DFT results

crystal	symmetry	theory	result
tetragonal Mg<sub>30</sub>NiTiO<sub>32</sub> (magnesium nickel titanium oxide)	P4/mmm	r2SCAN+U	site moments (Ni) 0.95 μB; site moments (Ti) -0.68 μB
rhombohedral Y<sub>8</sub>C<sub>3</sub>NSe<sub>4</sub>	R-3m	DFT-r2SCAN	plasma frequency 2.93 eV; rms Fermi velocity 6.45 ×10⁵ m/s; resistivity times mean free path 37.3 ×10⁻¹⁶ Ω m²; lowest plasma frequency 2.60 eV; highest plasma frequency 3.08 eV; resistivity times mean free path along best axis 34.5 ×10⁻¹⁶ Ω m²
orthorhombic Sr<sub>2</sub>Pd<sub>2</sub>Ga intermetallic	Immm	DFT-r2SCAN	interband ε2 (3 eV) 5.9; interband ε2 (5 eV) 4.2
tetragonal K<sub>2</sub>MgWO<sub>2</sub>(PO<sub>4</sub>)<sub>2</sub>	P4<sub>1</sub>2<sub>1</sub>2	DFT-r2SCAN	energy above hull 0.0 meV/atom; cohesive energy 5.48 eV/atom; density 3.71 g/cm³; formation energy with spin-orbit coupling -2.570 eV/atom
orthorhombic Li<sub>2</sub>HfSe<sub>2</sub>S	Immm	DFT-r2SCAN	hole mass (along a) 0.16 m_e; hole mass (along b) 0.77 m_e; hole mass (along c) 1.2 m_e
orthorhombic Eu(TeO<sub>3</sub>)Br	Pnma	DFT-r2SCAN	other spins edge below the valence band top 0.20 eV; other spins edge above the conduction band bottom 3.76 eV
trigonal La<sub>2</sub>PdPt<sub>3</sub>Sn<sub>2</sub> intermetallic	P3m1	DFT-r2SCAN	volume 22.2 Å³/atom
hexagonal SrPt<sub>4</sub>B (strontium platinum boride)	P6/mmm	DFT-r2SCAN	plasma frequency 4.11 eV; rms Fermi velocity 5.02 ×10⁵ m/s; resistivity times mean free path 15.6 ×10⁻¹⁶ Ω m²; lowest plasma frequency 3.45 eV; highest plasma frequency 5.18 eV; resistivity times mean free path along best axis 10.7 ×10⁻¹⁶ Ω m²